DFT results

Formula & Symmetry & Case & Method & Calculated direct gap E$_{g}$,dir [eV] \\
\hline
KCuCl$_{2}$ & P4/mmm, No. 123 & constrained to the AgCuCl$_{2}$ lattice & r2SCAN+D3(BJ) & 1.833 \\